Calculated properties

1. TaPd₂ in I4/mmm, no. 139, (0 0 1) surface plane, film 8.4 angstroms in thickness: LDA density of states N(E) averaged over approximately EF ± 0.2 eV 0.956 states/eV per atom
2. Pd8Te in I4/mmm: HSE06 density of states N(E) averaged over approximately EF ± 0.2 eV 0.639 states/eV per atom
3. CrPdAs in P-62m, (10-10) surface, 5.6 Å film: PBEsol density of states N(E) averaged over approximately EF ± 0.2 eV 0.612 states/eV per atom, spin polarization near the Fermi level 46.70 %, maximum atom-resolved spin moment 3.358 Bohr magnetons
4. V₈Sn in I4/mmm, no. 139: PBEsol density of states N(E) averaged over approximately EF ± 0.2 eV 1.194 states/eV per atom, isotropic shear modulus μ (Hill approximation) 66.64 GPa, Hill-averaged Young's modulus 177.9 GPa, elastic stiffness c11 245.6 GPa, elastic stiffness c12 156.3 GPa, elastic stiffness c13 129.2 GPa
5. La5As4S in I4/mmm, (110) surface, 12.1 Å film: PBEsol density of states N(E) averaged over approximately EF ± 0.2 eV 0.245 states/eV per atom
6. Ag₂Al₇ in P-31m, no. 162, (11-20) surface plane, film 7.6 angstroms in thickness: PBEsol density of states N(E) averaged over approximately EF ± 0.2 eV 0.394 states/eV per atom
7. RuB, (10-10) film, about 12 Å thick: HSEsol density of states N(E) averaged over approximately EF ± 0.2 eV 0.281 states/eV per atom
8. Ti₃Pd₂ in P4/mmm, no. 123: HSE06 density of states N(E) averaged over approximately EF ± 0.2 eV 0.667 states/eV per atom, spin polarization near the Fermi level 0.86 %, maximum atom-resolved spin moment 0.981 Bohr magnetons
9. TaNb₂Mo₃ in Cmm2, no. 35, (0 1 0) surface plane, film 11.4 angstroms in thickness: PBEsol density of states N(E) averaged over approximately EF ± 0.2 eV 0.887 states/eV per atom
10. SnGe₃ in Imm2, no. 44: r²SCAN+SOC density of states N(E) averaged over approximately EF ± 0.2 eV 0.031 states/eV per atom
11. ScPdSi in Pnma, no. 62, (0 0 1) surface plane, film 14.9 angstroms in thickness: r2SCAN density of states N(E) averaged over approximately EF ± 0.2 eV 0.666 states/eV per atom
12. RhCo₂Al₃ in P4/mmm, no. 123, (1 1 0) surface plane, film 6.1 angstroms in thickness: HSE06 density of states N(E) averaged over approximately EF ± 0.2 eV 0.197 states/eV per atom, spin polarization near the Fermi level 25.08 %